Computed values

crystal	symmetry	method	result
CuOHF	P21/c	HSE06	max abs(m) in Cu atomic spheres 0.79 μ_B
VMnSb2O8	Cmmm	HSE06	max abs(m) in Mn atomic spheres 3.38 μ_B; max abs(m) in V atomic spheres 1.54 μ_B
Ti2S3	Cc	HSE06	max abs(m) in Ti atomic spheres 0.50 μ_B
C12H32CuLi2O18	P1	HSE06	max abs(m) in Cu atomic spheres 0.73 μ_B
ZnAgCs2F6	I4/mmm	HSE06	max abs(m) in Ag atomic spheres 0.60 μ_B; max abs(m) in F atomic spheres 0.11 μ_B
CoPbCsCl5	C2/c	HSE06	max abs(m) in Co atomic spheres 2.61 μ_B
RuCu2O5	C2/m	HSE06	max abs(m) in Ru atomic spheres 0.77 μ_B; max abs(m) in Cu atomic spheres 0.72 μ_B; max abs(m) in O atomic spheres 0.22 μ_B
CrAgO2F2	P21/m	HSE06	max abs(m) in Cr atomic spheres 1.17 μ_B; max abs(m) in O atomic spheres 0.36 μ_B; max abs(m) in Ag atomic spheres 0.16 μ_B
Ba2UCmO6	Fm-3m	HSE06	largest absolute value of the integrated magnetization in a Cm atomic sphere 6.33 μ_B; max abs(m) in U atomic spheres 0.90 μ_B
K3Zn2IrO6	C2/m	HSE06	max abs(m) in Ir atomic spheres 0.96 μ_B; max abs(m) in O atomic spheres 0.12 μ_B
MnHgKCl5	C2/c	HSE06	max abs(m) in Mn atomic spheres 4.33 μ_B
V2CrRbO7	P2/c	HSE06	max abs(m) in Cr atomic spheres 2.41 μ_B
RuGa2BiO8	Cmmm	HSE06	max abs(m) in Ru atomic spheres 0.60 μ_B
MnCuTlCl5	C2/c	HSE06	max abs(m) in Mn atomic spheres 4.41 μ_B; max abs(m) in Cu atomic spheres 0.65 μ_B
CrBrCl2	C2/m	HSE06	max abs(m) in Cr atomic spheres 2.79 μ_B
RhNiZnO4	Imma	HSE06	max abs(m) in Ni atomic spheres 1.62 μ_B; max abs(m) in Rh atomic spheres 0.52 μ_B